Simulation summary

When F7NaNi2Rb2 (I4/mmm) is calculated with r2SCAN+U, the nearest neighbours (Ni–F) is 1.96 Å, the nearest neighbours (Na–F) is 2.75 Å and the nearest neighbours (Rb–F) is 2.84 Å. We ran r2SCAN shifted to the HSE06 gap on BH6Rb3 (Cmc2_1) and found that its refractive index at long wavelengths is 1.56, its electronic permittivity is 2.43, its refractive index at 589 nm is 1.59, its birefringence at long wavelengths is 0.008, its birefringence at 589 nm is 0.012 and its Abbe number is 23.